With r2SCAN+U, we obtain for UBrF₂ in Cmcm, #63 an electron density of states mass of 3.7 m_e, an effective density of conduction states at 300 K of 1.8e+20 per cm³, a distance to the next conduction band of its spin of 0.00 eV, a distance to the conduction bottom of the other spin of 0.78 eV, a hole mass of 27 m_e and a hole density of states mass of 21 m_e.
Calculations on Rb₄AuHCl₂ in P2/m, #10 with r2SCAN+rVV10 yield an electron density of states mass of 0.70 m_e, an effective density of conduction states at 300 K of 1.5e+19 per cm³, a distance to the next conduction band of 0.29 eV, a hole mass of 11 m_e, a hole density of states mass of 10 m_e and an effective density of valence states at 300 K of 8e+20 per cm³.